Computed values

Formula	Symmetry	System	Theory	Remark	Result
wurtzite ZnO	-	point defect P_Zn, defect charge +3, point group C3v	RPBE at r²SCAN's lattice	further local modes may be missing	mean distance from P to 4 O neighbours (for the defect's P) 1.580 Å
Ru substituting for Ni at the Σ9 (221)[1-10] symmetric tilt grain boundary in CsCl-type NiAl	-	most open Ni substitutional site, solute coverage 1/0.74 nm⁻²	r2SCAN meta-GGA	not checked against measurements	segregation energy from a substitutional site in bulk NiAl (negative if bound) 0.26 eV
clean (110) surface of molybdenum	-	reaction Mo(NtBu)2(NMe2)2 → Mo(NtBu)2(NMe2)* + NMe2* (Mo(NtBu)2(NMe2)2 = bis(tert-butylimido)bis(dimethylamido)molybdenum) at a full inhibitor layer of 3-hexyne (bound by hexyne → C6H9* + ½ H2; 3.3 per nm²), less one molecule per cell,, in-plane cell area 1.54 nm², pressure of the gas 10 Pa	transition-state theory on r²SCAN+rVV10	not checked against measurements; a product has no bond to the surface, and might desorb; from a constrained structure, not a true saddle; with estimated vibrations	log10 of the reverse rate constant in s⁻¹ (250 °C) -6.8
the reaction AlH2Cl* → AlH2* + Cl* on Al/Sc-terminated Al3Sc(111)	-	-	r²SCAN+rVV10//rev-vdW-DF2	the same calculation in rev-vdW-DF2 missed its lab check; the saddle has no imaginary mode on a rigid slab	activation barrier from the adsorbed reactant 0.12 eV; energy of the transition state relative to the gas-phase reactant -1.78 eV
gas-phase ion-pair formation e⁻ + Hf(MeCp)(NMe2)3 → Hf(MeCp)(NMe2)2⁺ + NMe2⁻ + e⁻	-	-	r²SCAN-D4//ωB97X-D3(BJ)	not checked against measurements	thermochemical threshold energy at 0 K 8.45 eV
amorphous MoO3 slab with a surface OH density of 4.1 per nm², modeling the native oxide on molybdenum	-	reaction Hacac → acac* + H* (by O-H scission; Hacac = acetylacetone (enol)), in-plane cell area 1.46 nm², pressure of the gas 10 Pa	transition-state theory on ωB97M-V//r²SCAN+rVV10	r2SCAN+rVV10 missed its lab check on sticking probabilities; a structure isn't fully relaxed; one patch of a glass that a learned potential made; the product can fall back, so it assumes a further step that takes 1 s; the product is barely a minimum; with estimated vibrations	log10 of the net rate per site in s⁻¹, ignoring competing reactions (150 °C) -7.7; log10 of the net rate per site in s⁻¹, ignoring competing reactions (250 °C) -9.0; log10 of the net rate per site in s⁻¹, ignoring competing reactions (350 °C) -9.9; log10 of the net rate per site in s⁻¹, ignoring competing reactions (450 °C) -10.5
baddeleyite (ZrO2)	-	diffusion of oxygen-site nitrogen via oxygen vacancies, path: the lowest for long-range travel along one line, charge -1	r2SCAN meta-GGA	a rival form or path lies close; not checked against measurements	lowest principal value of the saddle's elastic dipole less the ground state's orientation average (positive if it expands the crystal) -5.8 eV; middle principal value of the saddle's elastic dipole less the ground state's orientation average (positive if it expands the crystal) -1.8 eV; highest principal value of the saddle's elastic dipole less the ground state's orientation average (positive if it expands the crystal) 2.1 eV
gaseous W(OSiF(OSiH3)2)Cl4	-	-	ωB97X-D3(BJ)	-	dipole moment 2.25 D
interstitial N at the coincidence interface of Si-terminated CoSi2(111) with β-Si3N4(0001)	-	A = 0.49 nm² per solute, coincidence lattice of 4:1 surface meshes, azimuthal rotation 0°, Si3N4 strained by -1.2% and -1.2%	r2SCAN meta-GGA	not checked against measurements; an idealized interface, with no sites tried inside the Si3N4	segregation energy from an interstitial site in bulk CoSi2 (negative if bound) (most stable site) -1.90 eV
polar orthorhombic (Pca21) HfO2 with Ce on 6.25% of the cation sites	-	(001) film at +2% biaxial strain, one quasi-random Hf30Ce2O64 cell, single domain, axis 1 the long one and 3 along the polarization as counted from fluorite	r²SCAN+rVV10	-	clamped-ion piezoelectric constant e33 0.58 C/m²; internal-strain part of the piezoelectric constant e33 -2.71 C/m²; clamped-ion elastic constant C33 425 GPa
isolated Li⁰–Mn⁰ atom pair	-	lowest state found, referenced to the free atoms	scalar-relativistic CCSD(T)	not checked against measurements	interaction energy (1.8 Å apart) 1.795 eV; interaction energy (2 Å apart) 1.096 eV; interaction energy (2.2 Å apart) 0.476 eV; interaction energy (2.4 Å apart) 0.051 eV
Ru(EtCp)2 adsorbed on bare rutile SnO2(110)	-	coverage 0.78 × 10¹⁴ cm⁻², molecular state	ωB97M-V//r²SCAN+rVV10	not checked against measurements; depends on the slab's thickness	adsorption energy (negative if bound) -1.74 eV
ordered Sc0.125Al0.875N	No. 8	point defect C_N, ordered alloy, site 4b, coordination 3 Al + 1 Sc, mean host bond length 1.91 Å	DD-RSH-CAM	-	distance from the C atom to its nearest neighbour, N (charge +5) 1.34 Å; displacement of the C atom from the lattice site (charge +5) 1.66 Å; distance from the C atom to its nearest neighbour, N (charge +4) 1.46 Å; displacement of the C atom from the lattice site (charge +4) 1.58 Å; distance from the C atom to its nearest neighbour, N (charge +3) 1.54 Å; displacement of the C atom from the lattice site (charge +3) 1.52 Å
short-circuited thin-film capacitor of (001)-oriented P4mm PbZr0.5Ti0.5O3 contacted by the SrO planes of two SrMoO3(001) electrodes	-	17 cation planes thick, ending in (Zr,Ti)O2, ordered alloy, cubic perovskite SrMoO3 strained to fit the film, abrupt single-domain model, at the interface that the polarization points away from	r²SCAN+rVV10	not checked against measurements	distance from the film's outermost cations to the electrode's first plane 2.13 Å; buckling of the electrode's first plane 0.36 Å; Bader charge of the nearer half of the electrode 2.99 e/nm²; mean Bader charge of the film's outermost O -1.34 e; greatest height of the film's O beyond its outermost cations 0.33 Å
β-Si3N4(0001) with 6.0 NH2/nm² and 6.0 NH/nm²	-	band of the bend of NH bonded to two Si (mixed with the antisymmetric Si-N stretch of NH bonded to two Si; one mode per cell) at the reacting site after the step N-H* + Hf(NEtMe)4 → N-Hf(NEtMe)3* + HNEtMe, computational cell 1.5 nm² in area	DFT (PBEsol)	not checked against measurements; the product may have lower forms; rough, from few k-points	infrared intensity (per cell, summed over both in-plane directions) 520 km/mol
Si(110) surface with its remaining dangling bonds terminated by H	-	reaction SiHCl3(g) → SiCl3* + H* (dissociative adsorption) at two bonded surface atoms (bare Si and bare Si), slab model with a 1.25 nm² lateral cell	r²SCAN+rVV10	this method missed its lab check on barriers	activation barrier (from the adsorbed state) 0.55 eV; transition-state energy (relative to the separated reactants) 0.17 eV; reverse barrier 2.46 eV; overall barrier (largest rise from any state to a later one) 0.55 eV
gas-phase reaction SiHEt3 → SiEt3 + H	-	-	a collision-limit estimate on CCSD(T)//PBE0-D3(BJ)	not checked against measurements	log10 of an upper bound on the high-pressure rate constant in s⁻¹ (200 °C) -26.6; log10 of an upper bound on the high-pressure rate constant in s⁻¹ (300 °C) -19.0; log10 of an upper bound on the high-pressure rate constant in s⁻¹ (400 °C) -13.6
protolysis reaction TaCl5(g) + HN(CH3)2(g) → Ta(N(CH3)2)Cl4(g) + HCl(g)	-	-	transition-state theory with Eckart tunneling on PBE0-D3(BJ)//ωB97X-D3(BJ)	the same calculation in ωB97M-V missed its lab check on rates; the pair may be trapped as a complex	log10 of the rate constant in cm³ molecule⁻¹ s⁻¹ (100 °C, high-pressure limit) -19.4; log10 of the rate constant in cm³ molecule⁻¹ s⁻¹ (200 °C, high-pressure limit) -18.3; log10 of the rate constant in cm³ molecule⁻¹ s⁻¹ (300 °C, high-pressure limit) -17.5; log10 of the rate constant in cm³ molecule⁻¹ s⁻¹ (400 °C, high-pressure limit) -17.0
a-SiO2 with a surface OH coverage of 4.1 per nm²	-	reaction O-H* + Mo(cht)(CO)3 → O-Mo(CO)3(cht·H)* (Mo(cht)(CO)3 = tricarbonyl(cycloheptatriene)molybdenum) at a full inhibitor layer of bis(dimethylamino)dimethylsilane (bound by SiMe2(NMe2)2 + H* → SiC4H12N* + C2H7N; 2.1 per nm²), less one molecule per cell,, 1.45 nm² of surface per supercell	ωB97M-V//r²SCAN+rVV10	not checked against measurements; one patch of a glass that a learned potential made; the reference layer relaxed to a lower form; the slab has a lower form	reaction energy (from the separated reactants to the adsorbed products) -0.44 eV
aqueous-phase deprotonation step [WO2Cl2(H2O)2] → [WO2Cl2(OH)(H2O)]⁻ + H⁺	-	-	ωB97M-V/SMD//B3LYP-D4 with 12 explicit outer waters plus a DLPNO-CCSD(T) correction found without them	the same calculation in ωB97M-V/SMD missed its lab check; the method's mean absolute error on like measurements is 1.9 log units	pKa at 25 °C -0.4
Mn5 cluster on Cu(111)	-	best structure from the search, no reaction with the substrate	RPBE	the same calculation in r2SCAN+rVV10 missed its lab check	binding energy per atom against isolated adatoms (positive if bound) 0.30 eV; energy to detach one atom as an isolated adatom 0.53 eV; binding energy per atom against free atoms (positive if bound) 2.34 eV; energy to split into adsorbed clusters of 3 and 2 atoms 0.88 eV
a Si dangling bond (backed by three C) near the interface of SiO2 on 4H-SiC(11-20)	-	0.8 Å into the 4H-SiC from interface 2	HISS	one site in one model; the same calculation in HSE06 failed its lab check	effective correlation energy U (charge 0) 1.45 eV
Pca2₁ Hf0.5Zr0.5O2 with 12.5% Ga on cation sites, compensated by vacancies on 3.12% of O sites	-	film orientation (001), 0% biaxial strain, Hf14Zr14Ga4O62 simulation cell, one quasi-random structure	r²SCAN+rVV10	not checked against measurements	calculated band gap (counting any defect levels) 4.30 eV
gaseous Ca(OH)⁻	-	singlet, anion of: hydroxocalcium	ωB97X-D3(BJ)	-	harmonic wavenumber (mode 1 of 4 in ascending order) 252 cm-1; harmonic wavenumber (mode 2 of 4 in ascending order) 265 cm-1; harmonic wavenumber (mode 3 of 4 in ascending order) 538 cm-1; harmonic wavenumber (mode 4 of 4 in ascending order) 4001 cm-1
one Cr atom on free-standing pristine monolayer h-BN, at 6% biaxial tension	-	-	r²SCAN+rVV10	this method missed its lab check	binding energy (at its deepest site, against the free atom, positive if bound) 0.34 eV; energy relative to the free atom (at the transition state for passing through) 3.70 eV; energy relative to bulk Cr (at its deepest site) 3.41 eV; energy relative to bulk Cr (at the transition state for passing through) 7.45 eV
gas-phase ion-pair formation e⁻ + SiF2(OMe) → SiF(OMe)⁺ + F⁻ + e⁻	-	-	r²SCAN-D4//ωB97X-D3(BJ)	not checked against measurements	thermochemical threshold energy at 0 K 10.68 eV
zinc-blende InAs	-	point defect Y_In, with 1 × 10²⁰ cm⁻³ of charge-neutral defects	r²SCAN + T-matrix and Boltzmann transport	this method missed its lab check; the host's gap nearly or wholly closes in this functional	reduction of the lattice thermal conductivity at 300 K 44 %; added thermal resistivity at 300 K 32 m K/kW
elementary step *WCl → *W + *Cl on the Si-terminated tetragonal WSi2(112) surface	-	-	rev-vdW-DF2	-	W-Cl distance in the transition state (breaking bond) 3.04 Å; magnitude of the transition state's imaginary frequency (rigid slab) 100 cm-1; net Bader charge on the adsorbate in the transition state -0.52 e; zero-point correction to the forward barrier -0.01 eV
gas-phase reaction Rh(thd)(cod) + H2 → RhH(cod) + Hthd	-	cod: 1,5-cyclooctadiene, thd: 2,2,6,6-tetramethyl-3,5-heptanedionato	ωB97M-V//PBE0-D3(BJ)	not checked against measurements	reaction enthalpy at 298 K 175.1 kJ/mol; Gibbs energy of reaction at 298 K and 1 bar 148 kJ/mol; Gibbs energy of reaction at 500 K and 1 bar 128 kJ/mol; Gibbs energy of reaction at 700 K and 1 bar 110 kJ/mol
amorphous In-Zn oxide (In:Zn = 1:3)	-	Zn atom (bonded to 4 O at 1.93 to 2.03 Å), defect-free, quenched sample 3	LAK on r²SCAN geometries	such values missed their lab check; a learned potential made the glass	quadrupole coupling C_Q of ⁶⁷Zn 16.3 MHz
an O vacancy near the interface of amorphous Al2O3 on β-Ga2O3(-201)	-	1.0 Å into the amorphous Al2O3 from interface 2, at a site bonded to 3 Al	HSE06 hybrid DFT	one site in one model; a metastable level; this method missed its lab check; includes rebonding	vertical level above valence band of β-Ga2O3 (charge 0 to +1) 1.77 eV; relaxation energy after the vertical transition (charge 0 to +1) 2.25 eV; mass-weighted displacement ΔQ between the charge states (+1/0) 5.2 amu^½ Å
aqueous-phase Zn–O bond scission by H3PO4 in the Zn(OH)(H2O)2–OSn(OH)3 cluster model of In-, Ga-, Zn- or Sn-based oxides (IGZO, ITO, etc.)	-	microsolvated by 3 extra waters, 1 mol/L etchant, metal binds the entering ligand first	ωB97M-V/SMD//B3LYP-D4	this method missed its lab check; the metal has fewer neighbors than in many solids, so may react far more easily than its film; the metal may hold too few waters; ωB97M-V's barriers on metals are below measured ones; forms with a further bridge, which can be much lower, were left out	gas-phase electronic part of the Gibbs energy barrier at 25 °C 49.9 kJ/mol; continuum solvation part of the Gibbs energy barrier at 25 °C -33.4 kJ/mol; zero-point part of the Gibbs energy barrier at 25 °C -4.3 kJ/mol; thermal enthalpy part of the Gibbs energy barrier at 25 °C -1.5 kJ/mol; entropic (-TΔS) part of the Gibbs energy barrier at 25 °C 3.3 kJ/mol